DFT results

GaAl3Sb3As (Pmm2), -1.5% biaxial strain in the (100) plane | r2SCAN | theoretical direct band gap 0.821 eV
Ag₅ZrO₃ (P31m) | SevenNet-0 (machine-learned potential) | mean atomic volume 16 Å^3/atom
TaCr (Pm-3m) | LDA | mean atomic volume 14 Å^3/atom
RbKNaAs (F-43m) | LDA | isotropic Poisson ratio (VRH) 0.317 | aggregate compressional wave velocity VP 3.254 km s⁻¹ | transverse sound velocity vt of the polycrystalline aggregate 1.685 km s⁻¹ | elastic-constant Debye temperature TD 185.7 K